Hf3NbAl2C2 (P3m1), neutral C interstitial, 32-atom cell, from the pure elements by optB88-vdW (remark: doubtful: it includes the strain energy of another functional's geometry) -> energy of formation 0.9 eV